DFT results

| Formula | System | Theory | Remark | Result |
|---|---|---|---|---|
| the reaction Ru(hfac)2(CO)2* → Ru(CF3C(O)CC(CF3)O)(hfac)(CO)2* + H* on Ru(0001) precovered with 5.0 O per nm² | 1.59 nm² cell, hfac: hexafluoroacetylacetonate | harmonic transition-state theory on rev-vdW-DF2 | this method missed its lab check on clean surfaces' barriers; the barrier may be too high, as the path starts above the reactants' lowest state; any barrier to entering the layer is left out; may be too fast, as any rise to the separated fragments isn't counted | log10 of the reactive uptake coefficient at 300 °C, excluding site blocking by the layer -0.1 |
| bare m-HfO2(001) surface | Si atom (bonded to 4 F, and to O of the surface) of intact adsorbed SiF4, 0.95 nm⁻² coverage | PBEsol ΔSCF on r2SCAN+rVV10 geometries | not checked against measurements; the surface is metastable, as it has a lower form; at best metastable, as a reacted form is lower; a bond of the surface opens | Si 2p3/2 BE shift from Si with 4 bonded F neighbors in SiF4 vapor -1.79 eV |
| amorphous In-Ga-Zn oxide (In:Ga:Zn = 2:3:1) | Ga atom (bonded to 5 O at 1.87 to 2.10 Å), defect-free, quenched sample 8 | LAK on r2SCAN geometries | such values missed their lab check; a learned potential made the glass; the sign means little, as η is near 1 | gallium-71 quadrupolar coupling C_Q 14.2 MHz |
| Si–O bond hydrolysis of Si(OH)3-OH in water | +6 explicit H2O, pure H2O, associative | r2SCAN-D4/SMD//B3LYP-D4 | this method missed its lab check; in ωB97M-V/SMD it lies below a neighboring minimum, so is no barrier from that side | Gibbs free energy of the first transition state (Si-O bond formation and H transfer) relative to the separated reactants at 25 °C 57.2 kJ/mol |